First-principles data

SrCuZn2 (R3m) by r²SCAN => DOS at E_F 0.42 per eV per atom
SrAu2InGa (I-4m2) by r²SCAN => DOS at E_F 0.48 per eV per atom
Y2Rh12Ge7 (P-6) by r²SCAN => DOS at E_F 0.34 per eV per atom
ZnIn8Sn2 (C2/m) by r²SCAN => DOS at E_F 0.39 per eV per atom